First-principles data

MnGeTeO6 (P321) | HSE06+D3 | average volume per atom: 10.6 Å^3/atom
SrAgTiNbO6 (I-4) | r2SCAN meta-GGA | mass per unit volume: 5.94 g cm⁻³ | atomization energy per atom: 6.04 eV/atom
Cr2FeP3 (Pnma), double counting: fixed, bands: pbesol, kelvin: 600 | PBEsol+DMFT at 600 K with a fixed double counting, paramagnetic | DMFT gap in the paramagnetic phase: 0.0 eV | m*/m_band (DMFT): 2.50 | DMFT electronic specific heat coefficient per formula unit: 45.8 mJ/(mol K²) | largest long-time local moment (z component, paramagnetic DMFT): 1.28 μB | maximum root-mean-square z component of the instantaneous local moment in DMFT: 2.32 μB
CuBS2 (Pmc2_1, no. 26) | r2SCAN meta-GGA | elastic shear modulus: 67 GPa | modulus of elasticity in tension: 170 GPa
Sr4ScV3O12 (Im-3m, no. 229) | r2SCAN meta-GGA | ΔE_f: -3.13 eV/atom
Ba2NiPdO5 (P-1, no. 2) | PET-OMat, harmonic, on a structure that the potential relaxed and DFT didn't | minimum optical mode frequency at Γ from a machine-learning force field (MLFF, imaginary modes negative): 61 cm-1 | MLIP highest zone-center phonon frequency without the non-analytical correction: 566 cm-1 | lowest phonon frequency at cell-doubling wavevectors from a machine-learning potential (negative if imaginary): 31 cm-1 | frequency of the most unstable phonon mode with a machine-learned interatomic potential (negative, or 0 if all modes are stable): 0 cm-1 | upper limit of the phonon spectrum predicted by an ML potential: 586 cm-1 | average phonon frequency from a machine-learning interatomic potential: 288 cm-1
ordered Hg0.5Zn0.5S (Pna2_1, no. 33) | r²SCAN+rVV10 | total magnetic moment per atom: 0.00 μB/atom
SnMoSe5 (P3) | r²SCAN+rVV10 | total magnetic moment per atom: 0.00 μB/atom